First-principles data

Compound; Space group; Case; Functional; Remark; Result; measured
Y7GaCr8Te8O48(110) surface; P-1, triclinic; -; r²SCAN+U; may be polar; surface energy per unit area 1.31 J m-2; -
Sc2RuHg; P4/mmm, tetragonal; neutral Sc monovacancy (VSc); r2SCAN; -; change in total cell magnetization due to one vacancy 0.00 Bohr magnetons; -
hexagonal perovskite Ba5Ta4O15; -; -; HSE06; -; calculated Eg 4.55 eV; band gap 4.06 eV (undoped)
Y3S2; R-3m, rhombohedral; -; r2SCAN; -; bulk elastic modulus 77 GPa; -
Ge4Se9; Pca21; Be on Ge's site; r²SCAN+rVV10, against HSE06's band edges; -; "defect acceptor level above the valence band edge 1.18 eV; depth ΔE of the deepest defect level from the closer of Ec and Ev 1.10 eV; defect luminescence band maximum 0.39 eV; defect capture barrier Eb (classical) 0.05 eV"; -
Y4Al2N; I4/mmm, tetragonal; -; r²SCAN+rVV10; -; magnetic moment per atom 0.00 μB per atom; -
VAlB; Cmcm; (010) surface; RPBE; -; Ead of O using RPBE -1.166 eV; -
HfV2O7; Pa-3; -; r²SCAN+U; -; magnetic moment per atom 0.00 μB per atom; -
Ni13Pd2; P-1, triclinic; Zn interstitial (Zn_{i}); r2SCAN; with one Ni atom pushed out of its site; "voltage for inserting one zinc atom -0.21 V; effective volume of one added zinc atom 13.9 Å^3"; -
Hf2Ti3Si4; P21/c, monoclinic; Br interstitial (Br_{i}); r2SCAN; in a cell of 18 atoms; "single-atom bromine binding energy in the host -4.12 eV; effective volume of one added bromine atom 24.8 Å^3"; -
SmPd3Se4; Pm-3n, cubic; -; r2SCAN; -; average volume per atom 21.6 A^3/atom; -
Rb2AgAu3I8; C2/c, monoclinic; -; HSE06; -; calculated Eg 1.15 eV; -
ZrSiO3; R-3, rhombohedral; -; r²SCAN+U+rVV10; -; "rigidity modulus 52 GPa; E 135 GPa"; -
Na3SrTa4O12(001) surface; Amm2, orthorhombic; -; r2SCAN; -; surface energy per unit area 1.22 J m-2; -
BiMgO3; R3; -; r2SCAN; -; formation energy -1.78 eV/atom; -
YVO3(121) surface; Pnma, orthorhombic; -; PET-MAD, on structures that it relaxed and DFT didn't; on (121), O next to V and Y, H to O; machine-learned force field (MLFF) energy of side-by-side H2O dissociation products at MLFF-optimized geometries -0.94 eV; -